DFT results

r²SCAN+U run on triclinic Li3Co(BO3)2 (P-1, no. 2) finished: average net Bader charge per Li atom = 0.90 e, average net Bader charge per Co atom = 1.71 e, average net Bader charge per B atom = 2.41 e, average net Bader charge per O atom = -1.54 e